Calculated properties

According to rev-vdW-DF2, the CCHCHCCHC adsorbate on the Al/Ru-terminated RuAl(110) facet has a net Bader charge on the adsorbate of -2.29 e, a work function change on adsorption (one adsorbate per 1.01 nm²) of -0.47 eV and a highest harmonic wavenumber of the adsorbate of 3050 cm-1.

According to r²SCAN+rVV10, bare 2×1-reconstructed diamond(100), dimers symmetric, following chlorine adsorption to 7.9 × 10¹⁴ cm⁻² (1.01 nm² cell) (remark: r2SCAN+rVV10's magnetism here may be an artefact; this method missed its lab check on level shifts) has a shift of the vacuum level from the unmodified surface (against the potential deep in the slab) of 0.18 eV.

At the RPBE//r²SCAN+rVV10 level, the reaction PH2C(CH3)3(g) → PHC(CH3)3* + H* (dissociative adsorption) at facing atoms of two dimer rows (bare Si and bare Si) on clean Si(001) 2×1 (2.36 nm² cell) (remark: not checked against measurements; a state with two lone dangling bonds may have a lower, spin-polarized form) shows a reaction energy (from the separated reactants to the product) of -1.09 eV.

At the HSE06//r²SCAN+rVV10 level, initially clean rutile SnO2(110) with 0.8 O atoms per nm² each replaced by 2 F atoms (1.29 nm² cell) (remark: sensitive to the slab's thickness) shows a highest occupied level of the slab's upper half (relative to vacuum) of -8.91 eV and a lowest unoccupied level of the slab's upper half (relative to vacuum) of -6.50 eV.

According to PBEsol ΔSCF on HSE06 geometries, an added N atom (bonded to 3 Ge at 1.89 to 2.01 Å; 1.1 Å into the Ge from the interface) at a Ge dangling bond (backed by three Ge) with N in place of the Ge (charge 0; 1.1 Å into the Ge from the interface) in a stack of Al2O3 on Ge(001) (remark: atoms' shifts narrowly missed their lab check; one small model of the interface) has a core-level N 1s binding energy (from the valence band maximum of Ge, calibrated to one measured line) of 397.09 eV.

According to ωB97X-D3(BJ), the product complex (PC) for the ligand exchange RuF5(g) + GeH4(g) → RuHF4(g) + GeH3F(g) (quartet) has an entropy at 298 K and 1 bar relative to the separated reactants of -117.0 J/(mol K), a total Hirshfeld charge on the first reactant's atoms of -0.37 e and a net spin population on the first reactant's atoms of 3.03.

At the RPBE ΔSCF on r²SCAN+rVV10 geometries level, a surface Ir atom (bonded to 9 Ir, and to Cl of the adsorbate; level with the adsorbate-free surface's top heavy atom; one of 6 alike) beside the adsorbed product of the step MoCl4* → MoCl3* + Cl* (earlier: MoCl5 dissociates at its bond to Cl) on bare Ir(111) surface (coverage 0.98 per nm²) (remark: its lab check passed, but had no case like this; the product may have lower forms) shows a core-level Ir 4f7/2 binding energy (from the Fermi level, calibrated to one measured line) of 60.50 eV and a core-level Ir 4f7/2 binding-energy shift (relative to the substrate's own line) of -0.31 eV.

At the LAK on r²SCAN geometries level, an O atom (bonded to 3 In and 1 Ga; 3.65 Å from the defect) at an O vacancy (charge 0; the missing O was bonded to 3 In and 1 Ga; nearest metals In at 1.9 Å, In at 2.1 Å, In at 2.4 Å, Ga at 2.4 Å and Ga at 3.7 Å) in amorphous In-Ga-Zn oxide (In:Ga:Zn = 3:2:1) (remark: such values missed their lab check; a learned potential made the glass; it may ionize in a larger cell) shows a quadrupole coupling C_Q of ¹⁷O of 5.19 MHz.

At the HSE06 on r²SCAN geometries level, F-43m AlSb with [Mg_Al] = 1.1×10²¹ cm⁻³ (6.25% of Al sites) (periodic array of neutral dopants, at the undoped r2SCAN+rVV10 lattice, no spin-orbit coupling) (remark: this method missed its lab check) shows an optical effective mass of the holes of 0.457 m_e and a unscreened plasma energy of 1.80 eV.

At the HISS level, O-site N near the a-HfO2/a-In2O3 interface (5.5 Å into the amorphous In2O3 from interface 1) (remark: one site in one model; shallow levels aren't counted; includes a wider rearrangement of the stack; a lower state of another sort isn't counted) shows a stable charge with the Fermi level at the VBM of amorphous In2O3 of 7 e and a stable charge with the Fermi level at the CBM of amorphous In2O3 of 5 e.

According to GGA-PBEsol, a single Cr adatom at an A step (with a square microfacet) of Al(111) (remark: the same calculation in r2SCAN+rVV10 missed its lab check on barriers) has a hopping barrier on the upper terrace of 0.038 eV, a hopping barrier along the step's foot of 0.413 eV, a barrier for descending the step by a hop, from its upper edge of 0.519 eV, a Ehrlich-Schwoebel barrier by a hop (descent saddle less terrace saddle) of 0.374 eV, a barrier for descending the step by exchange, from its upper edge of 0.051 eV and a Ehrlich-Schwoebel barrier by exchange (descent saddle less terrace saddle) of -0.093 eV.

According to rev-vdW-DF2, subsurface interstitial H beneath the ferromagnetic Ni(111) surface (the most weakly bound atom of an adsorbed layer of 14.7 H atoms/nm² (7 per cell), with the others left on the surface, most stable site 2.15 to 4.3 Å deep) has a height of H above the clean surface's top atoms of -2.98 Å, a distance from H to the nearest Ni of 1.78 Å, a distance from H to the nearest other H of the layer of 4.19 Å, a Bader charge of H of -0.17 e and a change in the slab's magnetic moment of -3.6 μB.

According to HSE06, a Mn-on-Si substitution (MnSi) in 3C-SiC (space group F-43m) (3C polytype, charge -1, spin 2, about Cs symmetry, nucleus: C with 3 Si at 1.82 to 1.85 Å and 1 Mn at 2.02 Å, 2.02 Å from the atom with the most spin) has an isotropic ¹³C hyperfine coupling a of -8.54 MHz, an axial ¹³C hyperfine coupling b (A∥ = a + 2b) of -1.24 MHz, a net spin on the atom (in its Voronoi cell) of -0.009 electrons, a net s spin on the atom (in its PAW sphere) of -0.006 electrons and a net p spin on the atom (in its PAW sphere) of -0.029 electrons.

According to r²SCAN, Sb-doped Σ3 (111)[1-10] symmetric tilt grain boundary in bcc Mo (substituting for Mo 2.9 Å from the boundary plane, one solute atom per 0.69 nm²) (remark: this method missed its lab check) has a segregation energy from a substitutional site in bulk Mo (negative if bound) of -0.11 eV.

At the PBEsol ΔSCF on r²SCAN+rVV10 geometries level, a C atom (in C4H10N; bonded to 2 H, N and C; one of 2 alike) of the adsorbed product of the step SiH2(NEt2)2 → SiH2(NEt2)* + NEt2* on clean TiN(100) slab (coverage 0.86 per nm²) (remark: its lab check passed, but had no case like this; the program warned about the relaxation's electronic state; the product may have lower forms; the hole is probably overscreened in this small cell) shows a core-level C 1s binding energy (from the Fermi level, calibrated to one measured line) of 286.18 eV.

At the r²SCAN+rVV10 level, the band of the skeletal bend at C bonded to O and Ru (mixed with the skeletal bend at Ru bonded to seven C and O; skeletal bend at CH bonded to two C and Ru; the highest in wavenumber of 3 such; 2 modes per cell) at the reacting site after the step O-H* + RuCpEt(CO)2 → O-Ru(C5H5)(CO)2* + C2H6 on (101)-oriented alpha-cristobalite SiO2 with 4.9 Q3 Si-OH surface sites per nm² (1.6 nm² cell) (remark: the product may have lower forms) shows a share of the named motion in the band of 35 %.